Calculated properties

| Compound | System | Method | Remark | Shortest bond length Si-H [Å] | Longest bond length Si-H [Å] | Bond length Si-O (to the surface) [Å] | Height above the adsorbate-free surface's top heavy atom [Å] |
|---|---|---|---|---|---|---|---|
| 4H-SiC(0001) with each outermost Si capped by one OH | Si atom (in SiH3; bonded to 3 H, and to O of the surface) of the adsorbed product of the step O-H* + SiH3(NiPr2) → O-SiH3* + HNiPr2, surface coverage 1.02 nm⁻² | r2SCAN+rVV10 | an idealized termination; the product may have lower forms | 1.47 | 1.49 | 1.62 | 1.6 |